film of tetragonal BaHI(001) on tetragonal Cu2HgGeS4(001) | r2SCAN+rVV10 with HSE06 band edges | valence band offset Ev(BaHI) − Ev(Cu2HgGeS4) -0.97 eV | conduction band offset Ec(BaHI) − Ec(Cu2HgGeS4) 1.44 eV
Ni(111)–SrO(110) interface | r2SCAN+rVV10 | interfacial separation 2.35 angstrom
film of Ruddlesden-Popper Ba2ZrS4(001) on orthorhombic Pb3O4(100) | r2SCAN+rVV10 | work of separation per unit area 0.41 J m⁻² | smallest cross-interface atomic separation 1.71 angstrom | dipole potential step across the interface -1.58 eV
hexagonal WC(10-10)/orthorhombic Ba2ZnAs2(110) Schottky contact | r2SCAN+rVV10 with HSE06 band edges (remark: this method failed a lab check: a barrier's change between two metals on one substrate) | Schottky barrier height for electrons 1.04 eV | Schottky barrier height for holes 0.08 eV